DFT results

compound & space group & theory & reflectance (450 nm) [%] & reflectance (550 nm) [%] & reflectance (633 nm) [%] & reflectance (650 nm) [%] \\
\hline
BaAu4In2Al & R-3m & r²SCAN & 69 & 67 & 64 & 65 \\